Task: estimate the GGA-PBEsol result for cubic Cu1 Ni1 Pd1 Sn1 (F-43m).
Answer: density of states within about 0.2 eV of the Fermi level 0.493 states/eV per atom and mean Fermi velocity 7.122 10⁵ m/s

Q: What does PBE0 give for hexagonal Ge1 O4 Si1 (P-6m2) (at 4 GPa)?
A: The computed smallest direct gap is 7.264 eV.

Q: What does MACE-MPA-0 (machine-learned potential) give for hexagonal Ag1 Al1 Co2 (P-6m2)?
A: The formation energy is 0.1 eV/atom.

Q: What does PBE+U give for rhombohedral Ge1 Mg1 O6 Si2 (R3) (remark: doubtful)?
A: The mean electron effective mass is 1.15 m_e.

Q: What does r²SCAN give for cubic Li1 Mn4 Na1 S8 (F-43m) (at 15 GPa)?
A: The computed band gap is 0.0 eV.

Task: estimate the GGA-PBEsol result for B1 CaTe (+1% uniaxial strain along [001]).
Answer: computed smallest direct gap 2.477 eV

Q: What does HSE06@PBE give for hexagonal Cd1 Te2 Zn1 (P6₃mc)?
A: The computed smallest direct gap is 1.388 eV.

Q: What does PBE+U give for rhombohedral Ba1 Mn5 O15 Sr4 (R-3m)?
A: The formation energy is -2.4 eV/atom.

Task: estimate the rev-vdW-DF2+U result for SrAl2TiO6 (R32).
Answer: hole mass (harmonic mean over directions) 1.439 m_e

Q: What does PBE+D3(BJ) give for tetragonal Fe3 Se1 Te2 (P4mm) (-3% uniaxial strain along [100])?
A: The net magnetic moment is 1.0 μB/atom.

Q: What does SevenNet-0 (machine-learned potential) give for orthorhombic C1 Sn15 (Amm2)?
A: The formation energy is 0.2 eV/atom.

Q: What does GGA-PBEsol give for MgTaNbO6 (P-421m) (-3.6% biaxial strain in the (001) plane)?
A: The strain normal to the (001) plane is 2.680 %.